Simulation summary

When the reaction HCN* → CN* + H* on Si-terminated hexagonal MoSi2(10-11) is calculated with RPBE//rev-vdW-DF2 (remark: not checked against measurements; the surface itself rearranges), the reaction energy (each species adsorbed separately) is 0.13 eV.
We ran r²SCAN-D4/SMD//B3LYP-D4 on the aqueous cleavage of the Ge-H bond of GeH(GeH3)2-H (a cluster model of germanium) by water (helped by F⁻) (3 additional explicit water molecules, 1 M etchant, direct pathway without adduct formation) (remark: this method missed its lab check; ωB97M-V's barriers for Ge and SiGe are far above those from measured etch rates) and found that its Gibbs energy barrier at 25 °C (largest rise from the reactants or any minimum reached first) is 144.6 kJ/mol and its log10 of the Eyring rate per bond in s⁻¹ (25 °C, 1 mol/L of etchant) is -12.5.
We ran B2GP-PLYP-D3(BJ)//ωB97X-D3(BJ) on the gas-phase dissociative ionization e⁻ + GeF3Br → GeF2Br⁺ + F + 2 e⁻ (remark: not checked against measurements) and found that its thermochemical threshold energy at 0 K is 14.31 eV.
When the dissociation of gaseous FeH(CO)3⁻ into FeH(CO)2⁻ and CO is calculated with ωB97M-V//ωB97X-D3(BJ) (remark: not checked against measurements; the double hybrid and the other functionals disagree; a ground state's spin is unsure; spin-contaminated), the dissociation energy at 0 K is 1.35 eV.
When an O atom (bonded to 4 Zn; 3.64 Å from the defect) at an O vacancy holding one H (charge +1; as H on metal; the missing O was bonded to 1 Ga and 2 Zn; nearest metals Zn at 1.9 Å, Ga at 1.9 Å, Zn at 2.3 Å, Zn at 3.5 Å and In at 3.6 Å) in amorphous phase of In-Ga-Zn-O with 1:1:4 cation stoichiometry is calculated with LAK on r²SCAN geometries (remark: such values missed their lab check; a learned potential made the glass; the sign means little, as η is near 1), the quadrupole coupling C_Q of ¹⁷O is -2.06 MHz.
We ran RPBE on Ag(111) with adsorbed NH3 and no other surface species or termination layer (non-dissociative adsorption, θ = 0.87 nm⁻²) and found that its shortest bond from adsorbate N to surface Ag is 2.55 Å.
We ran r²SCAN+rVV10 on the reaction Si-O + H2 → Si-H + H-O of one molecule with one Si-O bond in Si27C18O45H54 model of organosilicate glass (SiCOH) with a methyl-to-silicon ratio of 2:3 (precursor state, intact molecule beside a representative 1.61 Å bond in a 145° Si–O–Si bridge, target Si bound to 4 O, departing O to 2 Si) (remark: the glass is a bond-switching model) and found that its Bader charge of the attacked Si is 3.27 e, its Bader charge of the leaving O is -1.64 e, its Bader charge of the molecule's attacking H is 0.02 e and its Bader charge of the transferred H is -0.02 e.
When FE BaTiO3 (tetragonal, P4mm, (001) orientation) between the Ru-terminated faces of two RuAl(001) electrodes shorted together (16 cation planes thick, ending in TiO2 below and BaO above, CsCl-type RuAl strained to fit the film, abrupt single-domain model, at the bottom electrode) is calculated with spin-polarized r²SCAN+rVV10 on geometries relaxed without spin (remark: the same calculation in r2SCAN+rVV10 missed its lab check; the electrode is strained by up to 5.9%; carriers spilled into the film in r2SCAN+rVV10, so barriers and fields reflect a pinned band edge, not the interface; includes any change in the interface's bonding), the change in the electron barrier on polarization switching (pointing away from the electrode minus toward it) is 0.60 eV.
We ran r²SCAN+rVV10 on the reaction [C5H9O2]* + Mo(CO)6 → [C5H9O2]Mo(CO)5* + CO at a full inhibitor layer of pivalic acid (bound by tBuCOOH + OH* → C5H9O2* + H2O; 2.8 per nm²), less one molecule per cell, on amorphous SiO2 surface with an OH density of 4.1 nm⁻² (supercell area of 1.45 nm²) (remark: an unconfirmed saddle; one patch of a glass that a learned potential made; the slab has a lower form) and found that its Bader charge of the reacting O atom at the transition state is -1.25 e, its Bader charge of the reacting Mo atom at the transition state is 1.46 e and its Bader charge of the reacting C atom at the transition state is 1.15 e.
When AlN (wurtzite), Y content 16.7% of cation sites ((0001) growth plane, +2% biaxial strain, one quasi-random Al40Y8N48 simulation cell, free of domain walls) is calculated with r²SCAN+rVV10, the clamped-ion piezoelectric constant e33 is -0.38 C/m², the internal-strain part of the piezoelectric constant e33 is 2.53 C/m² and the clamped-ion elastic constant C33 is 381 GPa.
When a Zn atom (bonded to 4 O; 2.61 Å from the defect) at interstitial H (charge +1; as a hydroxyl; nearest metals Zn at 2.6 Å, Zn at 2.6 Å, In at 2.6 Å, Zn at 2.8 Å and Zn at 2.8 Å) in amorphous phase of In-Ga-Zn-O with 5:1:6 cation stoichiometry is calculated with r2SCAN (remark: not checked against measurements; a learned potential made the glass; includes a lasting rearrangement of the glass; without the cell's charged background, about 0.2 eV higher per unit of positive charge; with the core hole its sign may differ), the initial-state Zn 1s binding-energy shift (relative to its element's mean in the defect-free film) is 0.20 eV and the initial-state Zn 1s binding-energy shift (relative to the same atom without the defect) is 0.14 eV.
When near-interfacial V_O in an amorphous Y2O3/SiO2 bilayer, both layers amorphous (1.3 Å into the amorphous Y2O3 from interface 1, total charge +1, reaction: H in the O vacancy → the vacancy + H on a nearby anion) is calculated with r²SCAN + transition-state theory with a kT/h prefactor (remark: one path at one site in one model; not checked against measurements), the log10 of the zero-point-corrected forward rate per second (at 125 °C) is -22.2 and the log10 of the zero-point-corrected forward rate per second (at 400 °C) is -7.6.
When gaseous BMe2(OiPr) (name: isopropoxydimethylborane) is calculated with ωB97X-D3(BJ), the shortest B-C distance (center to ligand) is 1.578 Å, the longest B-C distance (center to ligand) is 1.588 Å, the B-O distance is 1.363 Å, the C-B-C angle is 121 degrees, the smallest C-B-O angle is 116 degrees and the largest C-B-O angle is 122 degrees.
When H2CS → CH2 + S (gas phase) is calculated with B2GP-PLYP-D3(BJ)//ωB97X-D3(BJ) (remark: not checked against measurements), the bond dissociation energy at 0 K is 5.47 eV.
We ran HSE06 on r²SCAN geometries on an O atom (bonded to 4 In; 3.90 Å from the defect) at an O vacancy (charge 0; the missing O was bonded to 4 In; nearest metals In at 1.8 Å, In at 2.2 Å, In at 2.3 Å, In at 2.5 Å and In at 3.7 Å) in amorphous phase of In-Ga-Zn-O with 5:1:3 cation stoichiometry (remark: such values missed their lab check; a learned potential made the glass) and found that its quadrupole coupling C_Q of ¹⁷O is 2.32 MHz.
We ran PBEsol + Boltzmann transport with a constant relaxation time on tetragonal BaNi2P2 (I4/mmm) (after r2SCAN structural relaxation) (remark: the same calculation in r2SCAN missed its lab check on Hall coefficients for a constant mean free path; a component's sign depends on the scattering that is assumed; so anisotropic that a polycrystal's value can lie far from the mean) and found that its ordinary weak-field Hall coefficient at 295 K (negative if electron-like) (field along a) is -0.891 ×10⁻¹⁰ m³/C, its ordinary weak-field Hall coefficient at 295 K (negative if electron-like) (field along c) is -0.005 ×10⁻¹⁰ m³/C and its ordinary weak-field Hall coefficient at 295 K (negative if electron-like) (averaged over directions) is -0.596 ×10⁻¹⁰ m³/C.